First-principles data

At the r2SCAN+U level, tetragonal RbFe2F6 (P42/mmc) shows an E_form of -2.71 eV atom⁻¹.
At the r2SCAN meta-GGA level, monoclinic MnFeO2 (Cc) shows a density of 4.95 g/cc, a formation energy with respect to competing phases of 111 meV/atom and a cohesive energy (E_coh) of 4.98 eV atom⁻¹.
At the r2SCAN meta-GGA level, tetragonal Mn2IrTe (P4/nmm) shows a density of 8.74 g/cc, a cohesive energy (E_coh) of 4.41 eV atom⁻¹ and a D(EF) of 0.635 per eV per atom.
At the r2SCAN meta-GGA level, tetragonal Mn4Ir2TlTe2 (I4/mmm) shows an average volume per atom of 21.4 Å³ per atom.
According to r2SCAN+U, tetragonal Ba2FeF6 (I4/mmm) has an average volume per atom of 15.3 Å³ per atom.
At the LDA against the same mixture level, cubic MnBe (Pm-3m) (compare: mixture) shows a LDA energy relative to the mixture of competing phases of 220 meV/atom.
At the HSE06 hybrid DFT level, LiF (Fm-3m) shows a theoretical electronic band gap of 11.67 eV. Measurements on it find a band gap of 14.2 eV.
At the r2SCAN meta-GGA level, orthorhombic Zn2NiCo2Se5 (C2221) shows a density of 5.42 g/cc, a formation energy with respect to competing phases of 39 meV/atom and a cohesive energy (E_coh) of 3.46 eV atom⁻¹.